Computed values

Task: estimate the r²SCAN+rVV10, for the best-conducting or the mean polarisation result for CaY3Te3I2 [R3m] (remark: above a zero of ε1 at 1.67 eV that is too damped to count).
Answer: lowest plasmon excitation energy (polarization-averaged or polarized along the best-conducting direction) 2.16 eV

Task: estimate the r²SCAN+rVV10, for the best-conducting or the mean polarisation result for Ba3Bi4O12 [Im-3m].
Answer: lowest plasmon excitation energy (polarization-averaged or polarized along the best-conducting direction) 1.69 eV

Task: estimate the r²SCAN, for the best-conducting or the mean polarisation result for PdAlGe [Amm2] (remark: above a zero of ε1 at 0.90 eV that is too damped to count).
Answer: lowest plasmon excitation energy (polarization-averaged or polarized along the best-conducting direction) 16.99 eV

Q: What does r²SCAN, for the best-conducting or the mean polarisation give for Mg6Zn3Ga [P63mc]?
A: The lowest plasmon excitation energy (polarization-averaged or polarized along the best-conducting direction) is 11.89 eV.